First-principles data

Within DFT (r2SCAN), Li5V12O30 (P2/m) is found to have a ρ of 3.53 g/cm^3, a decomposition energy (negative if stable) of 29 meV per atom, an atomization energy per atom of 5.72 eV per atom and a total DOS at the Fermi energy of 0.12 per eV per atom.

Within DFT (r2SCAN), Sr3SnNb8O24 (P1) is found to have a ρ of 5.24 g/cm^3, a decomposition energy (negative if stable) of 16 meV per atom and an atomization energy per atom of 6.54 eV per atom.

Within DFT (r2SCAN), CsMg4P3 (P4/mmm) is found to have a ρ of 2.65 g/cm^3, a decomposition energy (negative if stable) of -4 meV per atom and an atomization energy per atom of 3.02 eV per atom.

Within DFT (r2SCAN), GaAl2As3 (Cc) is found to have a ρ of 4.22 g/cm^3, a decomposition energy (negative if stable) of 3 meV per atom and an atomization energy per atom of 3.67 eV per atom.

Within r²SCAN+D4, Bi4AuTe3 (R-3m) is found to have a ρ of 9.14 g/cm^3 and a total DOS at the Fermi energy of 0.294 per eV per atom.

Within r²SCANh, Lu15AlTi8O40 (P1) is found to have a ρ of 6.97 g/cm^3 and a decomposition energy (negative if stable) of 83 meV per atom.

Within DFT (r2SCAN), KCa3Pb3Cl13 (R3) is found to have a ρ of 3.65 g/cm^3, a decomposition energy (negative if stable) of 32 meV per atom and an atomization energy per atom of 3.68 eV per atom.

Within DFT (r2SCAN), Th2Ta4Al7 (R-3m) is found to have a ρ of 9.45 g/cm^3, a decomposition energy (negative if stable) of 98 meV per atom, an atomization energy per atom of 5.60 eV per atom and a total DOS at the Fermi energy of 0.56 per eV per atom.

Within r²SCAN+D4, SbAsSeS2 (P21/c) is found to have a ρ of 4.30 g/cm^3 and a decomposition energy (negative if stable) of 16 meV per atom.

Within r²SCAN+D4, SeO2 (P2_12_12_1) is found to have a ρ of 4.18 g/cm^3 and a decomposition energy (negative if stable) of 24 meV per atom. In the lab, SeO2 (downeyite, P42/mbc) shows a density of 4.161 g/cm³ (X-ray).

Within DFT (r2SCAN), MgGaF5 (P-1) is found to have a ρ of 3.80 g/cm^3 and an atomization energy per atom of 4.54 eV per atom.

LiZnGeO2(BO3) (Pbam) was studied in DFT (r2SCAN), where its ρ equals 4.86 g/cm^3, its decomposition energy (negative if stable) equals 38 meV per atom and its atomization energy per atom equals 5.14 eV per atom.

Within DFT (r2SCAN), ScTi8O6 (P-3m1) is found to have a ρ of 5.09 g/cm^3, a decomposition energy (negative if stable) of 151 meV per atom, an atomization energy per atom of 6.16 eV per atom and a total DOS at the Fermi energy of 0.54 per eV per atom.

Within r²SCAN+rVV10, RbKCuVSe4 (C2) is found to have a ρ of 4.15 g/cm^3, a decomposition energy (negative if stable) of 9 meV per atom and an atomization energy per atom of 3.75 eV per atom.

Within r²SCAN+D4, Li2ThN2 (P-3m1) is found to have a ρ of 7.06 g/cm^3 and a decomposition energy (negative if stable) of -113 meV per atom. As measured, Li2ThN2 (P-3) has a density of 6.98 g/cm³ (X-ray density).

O3-NaFeO2 was studied in r²SCAN+U, where its ρ equals 4.33 g/cm^3 and its decomposition energy (negative if stable) equals -53 meV per atom. As measured, NaFeO2 (phase not stated) has a density of 4.05 g/cm³.